We ran r2SCAN meta-GGA on BiAl2Rb2AsH2 [No. 6] (1 + 1 superlattice) (remark: doubtful) and found that its hole mass (harmonic mean over directions) is 0.258 m_e.
When CsRbAg2Cd2Se4 [P-4m2] (2 + 2 superlattice) is calculated with r2SCAN meta-GGA, the hole mass (harmonic mean over directions) is 0.854 m_e.
When AlGaSeS [No. 156] is calculated with TPSS, the hole mass (harmonic mean over directions) is 0.588 m_e.
When NbAlO4 [No. 227] is calculated with DFT-LDA, the hole mass (harmonic mean over directions) is 1.678 m_e.
We ran GGA-PBEsol on BiSbTe2Se2 [Cm] (1 + 1 superlattice) (remark: doubtful) and found that its hole mass (harmonic mean over directions) is 0.130 m_e.
We ran vdW-DF2 on α-GaAgO2 [No. 166] (remark: doubtful) and found that its hole mass (harmonic mean over directions) is 0.720 m_e.
We ran EV93 on BeHgSiGeAs4 [I-4] (3 + 3 superlattice) and found that its hole mass (harmonic mean over directions) is 0.159 m_e.
We ran optB88-vdW on TiZrMg2O6 [No. 146] (1 + 1 superlattice) (remark: doubtful) and found that its hole mass (harmonic mean over directions) is 3.032 m_e.